Simulation summary

1. K2ZrGe2O7 (space group C2/c, #15), for T = 600 K: r²SCAN median free path (heat carriers) 3.3 nm, median speed (heat carriers) 2.6 km/s, median lifetime (heat carriers) 1.4 ps
2. BaSi2TeO8 (space group C2/m): r²SCAN (remark: has imaginary modes; without LO-TO splitting) top optical phonon 1123 cm⁻¹
3. B2 IrAl: HSE06 with spin–orbit coupling undoped Seebeck coefficient (300 K) -3 μV/K, undoped Seebeck coefficient (600 K) -6 μV/K, undoped Seebeck coefficient (900 K) -8 μV/K
4. Ca5P8 (space group C2/m): r²SCAN highest polar longitudinal frequency 497 cm-1
5. Ag2GaBS4 (space group I-4, #82): r²SCAN Frohlich binding (hole) 32 meV, Frohlich binding (electron) 15 meV
6. SrTiIrO6 (space group P312), at 600 K: r²SCAN median free path (heat carriers) 7.9 nm, median speed (heat carriers) 2.4 km/s, median lifetime (heat carriers) 3.2 ps
7. K3B6O10Cl (space group R3m, #160): HSE electronic permittivity 2.37, refractive index 1.54, birefringence 0.048, reflectance below the gap 0.045, electronic polarisability 19.4 Å³ per formula unit [experimental value: size of the birefringence = 0.0464 (single crystal, at 1064 nm, minimum deviation)]
8. Mn2VO6 (space group P4_2/mnm, #136), for T = 600 K: r²SCAN+U lattice thermal conductivity within one 100 nm grain (a) 7.3 W/(m K), lattice thermal conductivity within one 100 nm grain (b) 7.3 W/(m K), lattice thermal conductivity within one 100 nm grain (c) 12 W/(m K)